Q: What does DFT (r2SCAN) give for C replacing O (C_O) in sapphire (Al2O3) (charge state -2) (remark: such values missed their lab check, which had only other elements)?
A: The initial-state Al 2p binding-energy shift from the perfect crystal (one atom 0.4 Å from the defect's centre) is -1.29 eV, the initial-state Al 2p binding-energy shift from the perfect crystal (one atom 2.3 Å from the defect's centre) is -1.49 eV, the initial-state Al 2p binding-energy shift from the perfect crystal (one atom 2.5 Å from the defect's centre) is -1.68 eV, the initial-state Al 2p binding-energy shift from the perfect crystal (one atom 2.6 Å from the defect's centre) is -1.50 eV, the initial-state Al 2p binding-energy shift from the perfect crystal (one atom 3.5 Å from the defect's centre) is -1.22 eV and the initial-state Al 2p binding-energy shift from the perfect crystal (one atom 3.9 Å from the defect's centre) is -1.38 eV.

Task: estimate the DFT (r2SCAN) result for an Al interstitial (Al_i) in 2H-AlN (charge state +1) (remark: such values missed their lab check, which had only other elements).
Answer: initial-state Al 2p binding-energy shift from the perfect crystal (mean over 2 atoms 3.9 Å from the defect's centre) 0.78 eV